[HSE12] Zr₃SiSe (Cmcm, no. 63): calculated band gap E_g = 0.00 eV
[PET-MAD-S 1.6 (machine-learned potential)] ZrTi₂Si₆ (C222, no. 21): lowest zone-center optical phonon frequency (negative if imaginary) = 141.1 cm-1
[PBEsol] Ga₂PAs (P3m1, no. 156), strained +3.38% in shear between [112̄0] and [11̄00]: lowest zone-center optical phonon frequency (negative if imaginary) = 39.74 cm-1
[PBEsol] BNbO₄ (F4̄3m, no. 216), +2% biaxial (001) strain at constant perpendicular cell length (remark: without LO-TO splitting): highest Γ-point phonon frequency = 1052 cm-1